First-principles data

crystal, symmetry, method, site moments (Np) [μB]
NpRb2S4Sr, No. 10, r²SCAN+rVV10, 2.95